## Cl4InTl3 (R-3m, rhombohedral)
r²SCAN results
optical dielectric constant calculated with r2SCAN: 5.47

## LiNSr (P42/mmc, tetragonal)
r²SCAN results
optical dielectric constant calculated with r2SCAN: 5.84

## SrLa4Ti4O15 (P-3c1)
r²SCAN results
optical dielectric constant calculated with r2SCAN: 5.52

## HgS3Sr2 (C2/m, monoclinic)
r²SCAN results
optical dielectric constant calculated with r2SCAN: 4.26

## o-O5P2
r²SCAN results
optical dielectric constant calculated with r2SCAN: 2.43

## O4ThTi (I41/amd, tetragonal)
r²SCAN results
optical dielectric constant calculated with r2SCAN: 4.20

## AlBiO6Te (P-31c, trigonal)
r²SCAN results
optical dielectric constant calculated with r2SCAN: 4.39

## B2Ba3Se6 (R-3c, rhombohedral)
r²SCAN results
optical dielectric constant calculated with r2SCAN: 4.83

## weberite-type La3O7Ta
r²SCAN results
optical dielectric constant calculated with r2SCAN: 4.48

## La2MgO4 (I4/mmm, tetragonal)
r²SCAN results
optical dielectric constant calculated with r2SCAN: 4.52

## As2H4KNa (C2, monoclinic)
r²SCAN results
optical dielectric constant calculated with r2SCAN: 3.71

## NaPSr (P-62m, hexagonal)
r²SCAN results
optical dielectric constant calculated with r2SCAN: 6.71

## BaO3Te (P21/m, monoclinic)
r²SCAN results
optical dielectric constant calculated with r2SCAN: 3.64

## Tl2(BH4)Cl (R3m)
r²SCAN results
optical dielectric constant calculated with r2SCAN: 3.87

## CdZr(BO3)2 (R-3)
r²SCAN results
optical dielectric constant calculated with r2SCAN: 3.64

## F5In4Li (I4/m, tetragonal)
r²SCAN results
optical dielectric constant calculated with r2SCAN: 6.64